First-principles data

| compound | symmetry | system | method | remark | result |
|---|---|---|---|---|---|
| HfSiO4 | I4_1/amd | F replacing O paired with B replacing Si, in its lowest form at each charge | HSE06 | not checked against measurements | relaxation volume (charge 0) -3.9 Å³; slope of the formation energy with tensile biaxial strain in the (001) plane (charge 0) 42 meV/%; slope of the formation energy with tensile strain under uniaxial stress along [100] (charge 0, minimum over orientations) -14 meV/%; slope of the formation energy with tensile strain under uniaxial stress along [100] (charge 0, maximum over orientations) 54 meV/% |
| gaseous RuI(CO)3 | - | name: tricarbonyliodoruthenium | binary-encounter-Bethe (BEB) theory on G0W0 levels//ωB97X-D3(BJ) | not checked against measurements | peak total electron-impact ionization cross section 20.1 Å²; electron energy at the peak of the ionization cross section 74 eV |
| α-Al2O3 | R-3c | Pt on Al's site, net spin 0 μB at charge +1 and 1 μB at charge 0 | HISS | such values missed their lab check | relaxation energy (charge +1, from the geometry of charge 0) 1.73 eV; Huang Rhys factor (charge +1, from the geometry of charge 0) 23; effective phonon energy (charge +1, along the +1/0 configuration coordinate) 68 meV; relaxation energy (charge 0, from the geometry of charge +1) 1.80 eV; Huang Rhys factor (charge 0, from the geometry of charge +1) 27; effective phonon energy (charge 0, along the +1/0 configuration coordinate) 62 meV |
| one Sc atom on a substrate-free GaSe single layer with an isolated Se vacancy in the uppermost Se plane | - | - | rev-vdW-DF2 on r2SCAN+rVV10 geometries | the same calculation in r2SCAN+rVV10 missed its lab check; a lower state that displaces an atom of the sheet isn't counted | binding energy (at its deepest site, against the free atom, positive if bound) 3.71 eV; energy relative to an adatom on the pristine sheet (at its deepest site) -1.16 eV |
| HfO2 | - | recoil event initiated on the hafnium sublattice, monoclinic baddeleyite structure, axes a < b < c, β = 99°, bonded to 7 O, 192-atom cell at 0 K, kicked about 3° off the line of one of its bonds, away from that neighbour, 16° from pointing at a bonded neighbour, 68° from the c axis, on a line that passes 0.6 Å from the O atom 2.1 Å ahead, one trajectory after a recoil of 61.6 eV | r2SCAN molecular dynamics | - | potential energy over the perfect crystal's (at 1041.82 fs) 17.72 eV; potential energy over the perfect crystal's (at 1563.05 fs) 12.51 eV |
| α-quartz SiO2(10-10) surface with 7.6 vicinal Si-OH groups per nm² | - | etch step (*O)3Si(OH) + H2O(g) → (*O)2Si(OH)2 + *OH (H2O breaking the Si-O back bond, with a neighbouring group of the surface as the proton's relay), 1.31 nm² cell | r2SCAN+rVV10 | - | zero-point correction to the activation barrier (from the adsorbed state) -0.07 eV; zero-point correction to the transition-state energy (relative to the separated reactants) 0.03 eV; zero-point correction to the adsorption energy before reaction 0.11 eV; zero-point correction to the reaction energy (from the separated reactants to the product) 0.13 eV |
| wurtzite AlN | - | Ga replacing Al paired with C replacing N, charge +1, spin 1, about C1 symmetry | DD-PBE0 on HSE06 geometries | such values missed their lab check; not corrected for spin contamination; values under 150 MHz may be the supercell's | zero-field splitting D (spin-spin part only) 15086 MHz; size of the zero-field splitting E (spin-spin part only) 138 MHz |
| otherwise H-saturated Si(110) surface | - | band of the Si-Cl stretch of Cl bonded to Si (one mode per cell) at the reacting site after the step GeCl4(g) → GeCl3* + Cl* (at two bonded surface atoms (bare Si and bare Si)), 1.3 nm² cell | rev-vdW-DF2 | not checked against measurements; the product may have lower forms | infrared intensity (per cell, field normal to the surface) 5.4 km/mol |
| cubic GaP | - | interstitial Ga, net spin 1 μB at charge 0 and 0 μB at charge -1 | HISS | one charge is never the lowest (negative U); the carrier changes its orbital on the way; such barriers missed their lab check, and real ones can be far lower | classical capture barrier from the configuration-coordinate curves (electron capture at charge 0) 0.07 eV; Marcus capture barrier (electron capture at charge 0) 0.08 eV; Marcus capture barrier (hole capture at charge -1) 2.14 eV |
| TaSi2 | P6_222 | N interstitial, under 1 bar each of NH3 and H2, if no compound forms | PBEsol on rescaled r2SCAN geometries | not checked against measurements | log10 of the solubility in N atoms per host atom (100 °C) -33.7; log10 of the solubility in N atoms per host atom (400 °C) -18.2; log10 of the solubility in N atoms per host atom (800 °C) -10.9 |
| gaseous Fe(CO)4 | - | name: tetracarbonyliron | G0W0@ωB97X-D3(BJ)//ωB97X-D3(BJ) | not checked against measurements; a ground state's spin is unsure | binding energy of occupied level 7 (counted from the highest, with levels of like energy grouped) 14.7 eV; binding energy of occupied level 8 (counted from the highest, with levels of like energy grouped) 14.7 eV; binding energy of occupied level 9 (counted from the highest, with levels of like energy grouped) 14.9 eV; binding energy of occupied level 10 (counted from the highest, with levels of like energy grouped) 15.0 eV; binding energy of occupied level 11 (counted from the highest, with levels of like energy grouped) 15.9 eV; binding energy of occupied level 12 (counted from the highest, with levels of like energy grouped) 16.3 eV |
| gaseous MnH2 | - | name: manganese dihydride | PBE0-D3(BJ)//ωB97X-D3(BJ) | - | adiabatic electron affinity 0.40 eV |